Formula, System, Theory, Remark, "Fermi level, counted upwards from the conduction band minimum, at which the ion takes two electrons and parts into a neutral O vacancy and a distant ion (charge +1) [eV]"
substitutional Cl on the O site in amorphous Ga-Zn-O (Ga:Zn = 5:1), "at an O site originally bonded to Ga at 1.83 Å, Ga at 1.84 Å, Ga at 1.92 Å", r²SCAN, a learned potential made the glass; not checked against measurements; one site in one model, -0.42
O-site F dopant in amorphous InGaZnO (In/Ga/Zn = 1/2/1), "at an O site originally bonded to Ga at 1.82 Å, Ga at 1.85 Å, Ga at 2.09 Å", r²SCAN, a learned potential made the glass; not checked against measurements; one site in one model, 0.49